With PBE+D3(BJ), we obtain for VAsCl [Amm2] (uniaxial strain ε = -2.4% along [001]) a density of states within about 0.4 eV of the Fermi energy of 0.664 states/eV per atom, a max. atomic spin moment ms of 1.323 μB, an energy relative to the unstrained structure of 2.640 meV per atom and a uniaxial tensile stress (negative in compression) of -1.801 GPa.

With PBE+D3(BJ), we obtain for Al3B5N8 [P3m1] a density of states within about 0.4 eV of the Fermi energy of 0.169 states/eV per atom.

Calculations on Pb3HfNb2O9 [Cmmm] with LAK yield a density of states within about 0.4 eV of the Fermi energy of 0.316 states/eV per atom.

With GGA-PBEsol, we obtain for HfTi2V3N6 [C2/m] (uniaxial strain ε = +1% along [001]) a density of states within about 0.4 eV of the Fermi energy of 0.552 states/eV per atom, an energy relative to the unstrained structure of 1.422 meV per atom and a uniaxial tensile stress (negative in compression) of 5.001 GPa.